With transition-state theory on optB88-vdW//r²SCAN+rVV10, we obtain for the reaction SiMe3(NMe2) → C5H14NSi* + H* (by C-H scission, on the surface's metal atoms; SiMe3(NMe2) = (dimethylamino)trimethylsilane) on (2×1)-O/Mo(110) with 1/2 ML of O at 3-fold sites (cell footprint 1.12 nm², gas pressure set to 10 Pa) (remark: r2SCAN+rVV10 missed its lab check on sticking probabilities; assumes that the H is carried off) a log10 of the net rate per site in s⁻¹ at 150 °C, for this reaction in the absence of competing ones of 4.4, a log10 of the net rate per site in s⁻¹ at 250 °C, for this reaction in the absence of competing ones of 4.2, a log10 of the net rate per site in s⁻¹ at 350 °C, for this reaction in the absence of competing ones of 3.8 and a log10 of the net rate per site in s⁻¹ at 450 °C, for this reaction in the absence of competing ones of 3.4.
Calculations on a Si•(Si₂Ge) dangling bond near the HfO2/SiO2/Si0.5Ge0.5(001) interface with the Si0.5Ge0.5 held to the Si in-plane lattice (0.6 Å into Si0.5Ge0.5 from interface 1 (top (001) face of Si0.5Ge0.5, in contact with SiO2)) with DFT-HSE06 (remark: one site in one model; one charge is only metastable; this method failed its lab check on Si and SiC; includes rebonding) yield a defect transition level above the valence band of Si0.5Ge0.5 for charge +1 → 0, without lattice relaxation after the transition of 0.27 eV, a reorganisation energy released in charge state 0 after vertical charge transition from +1 of 0.48 eV and a mass-weighted distortion ΔQ (+1/0) of 5.3 amu^½ Å.
With r²SCAN on HSE06 geometries, we obtain for C in an interstitial position in w-AlN (charge +1, spin 1/2, about Cs symmetry, nucleus: N with 4 Al at 1.86 to 1.91 Å, 3.73 Å from the atom with the most spin, mean of 2 alike) an atomic spin population (Voronoi partitioning) of 0.016 electrons.
Calculations on a ferroelectric o-phase (Pca21) ZrO2 (001) layer between two grounded W (110) contacts (6-cation-layer film, bcc-W strained to the film lattice, abrupt monodomain model, polarization referenced to the cubic fluorite phase) with RPBE on r²SCAN+rVV10 geometries (remark: the same calculation in HSE06 missed its lab check; the film is so thin that its interfaces distort its middle) yield an electron barrier Φ_e at the interface with negative bound polarization charge of 1.38 eV, a Φ_n (P pointing toward the interface) of 1.53 eV, a hole barrier height for polarization directed away from the interface of 2.61 eV and a hole barrier height for polarization directed toward the interface of 2.46 eV.